First-principles data

Cr3RuRh2 [P4/mmm] by r²SCAN => formation energy -0.03 eV/atom
Na$_2$PbPuCl$_8$ [P2/m] by r²SCAN+rVV10 => formation energy -1.93 eV/atom
ScCo$_2$SiB [I4mm] by r²SCAN => formation energy -0.62 eV/atom
NbRuPtCu [Pmmm] by r²SCAN => formation energy -0.37 eV/atom
SrMgBe$_2$H$_8$ [P$\bar{3}$] by r²SCAN => formation energy -0.34 eV/atom
Nb$_2$MnNi$_9$ [P4/mmm] by r²SCAN => formation energy -0.22 eV/atom
K$_4$OF$_2$ [Pbam] by r²SCAN => formation energy -2.14 eV/atom
Ni$_2$Ge (dinickel germanide) [P$\bar{6}$2m] by r²SCAN => formation energy -0.26 eV/atom [lab value: Ni2Ge (Pnma): formation enthalpy = -26.3 kcal/mol (298 K)]
CaU(PO4)2 [Pnma] by r²SCAN+U => formation energy -3.15 eV/atom
Ni$_2$PtSb$_6$ [P$\bar{3}$1m] by r²SCAN => formation energy -0.27 eV/atom
Cs2Au2VTe4 [C222] by r²SCAN+rVV10 => formation energy -0.64 eV/atom
KLiCoCl$_4$ [P2$_1$/m] by r²SCAN+U+rVV10 => formation energy -1.64 eV/atom